DFT (PBEsol) run on Hf2TiOs2Pd2 (space group I4/mmm, no. 139) finished: bulk modulus = 216 GPa
r²SCAN+D4 run on CuBi2Sb2 (space group R-3m, no. 166) finished: bulk modulus = 35 GPa
r2SCAN meta-GGA run on TmZrGa4 (space group I-4m2, no. 119) finished: bulk modulus = 89 GPa
r²SCAN+U+rVV10 run on MgV3O6 (space group P1, no. 1) finished: bulk modulus = 149 GPa
r2SCAN meta-GGA run on WPt3 (space group I4/mmm, no. 139) finished: bulk modulus = 309 GPa
r2SCAN meta-GGA run on Sc5Zr2WN8 (space group C2/m) finished: bulk modulus = 245 GPa
r2SCAN meta-GGA run on Ba5Al12SnO24 (space group P3) finished: bulk modulus = 83 GPa
r2SCAN meta-GGA run on Mg2ZrRh2 (space group I4/mmm, no. 139) finished: bulk modulus = 94 GPa